{"compound": "BeSr₃O₄ (0001) surface", "space_group": "#167", "method": "r2SCAN+rVV10", "remark": "about 1.4 eV less on a face of like energy", "semilocal ionisation energy [eV]": 4.20, "semilocal electron affinity [eV]": 0.37}
{"compound": "CoFe₃Sc₂", "space_group": "#194", "method": "DFT-r2SCAN", "volume [Å³/atom]": 14.5}
{"compound": "Ti₉Hf₃K₄N₁₆", "space_group": "#99", "method": "DFT-r2SCAN", "formation energy [eV/atom]": -1.54}
{"compound": "Pt₄IrNi₃Ta₄", "space_group": "#6", "method": "DFT-r2SCAN", "calculated band gap [eV]": 0.00}